Q: What does GFN1-xTB (tight binding) give for Si2CGe (space group #160) ((0001) biaxial strain, ε = +1.6%)?
A: The volume per atom is 17 Å^3/atom.

Q: What does r²SCAN+D3(BJ) give for antifluorite Mg2Sn (space group Fm-3m)?
A: The computed energy gap is 0.2 eV.
In the lab, it shows a band gap of 0.36 eV.

Q: What does PBE0@PBE give for YLuO3 (space group #156)?
A: The computed energy gap is 6.7 eV.

Task: estimate the AM05 result for NiIr2Si6 (space group #139) (remark: doubtful: it includes the strain energy of another functional's geometry).
Answer: E_form -0.6 eV atom⁻¹

Task: estimate the MACE-MPA-0 (machine-learned potential) result for ordered Sc0.8In0.2N (space group #166) ((0001) biaxial strain, ε = -0.8%).
Answer: total energy per atom referenced to zero strain 2.217 meV per atom and average in-plane stress (tensile positive) -3.790 GPa

Q: What does PBEsol give for AlGa2In2P5 (space group #8)?
A: The volume per atom is 22 Å^3/atom.

Task: estimate the HSE06@PBE result for monoclinic potassium chlorostannate ((010) biaxial strain, ε = +1.6%).
Answer: computed energy gap 4.3 eV

Task: estimate the PBE result for HfSiC2 (space group #6).
Answer: volume per atom 12 Å^3/atom

Task: estimate the PBEsol+SOC result for ReMo2WTe8 (space group #25).
Answer: D(E) averaged from about 0.4 eV below to about 0.4 eV above EF 0.249 states/eV per atom

Task: estimate the PBE+U result for Co3K2O4 (space group #15).
Answer: volume per atom 15 Å^3/atom

Q: What does PET-OMat-S (machine-learned potential) give for In2AlSc3N6 (space group #157)?
A: The E_form is -1.1 eV atom⁻¹.

Q: What does PET-OMAD-S (machine-learned potential) give for HgZnS2 (space group P4/mmm)?
A: The lowest zone-center optical phonon frequency (negative if imaginary) is -65.16 cm^-1.